Computed values

Formula & Space group & Theory & Average electron effective mass [m0] \\
\hline
Lu2Te3 & R-3m & r2SCAN & 0.37 \\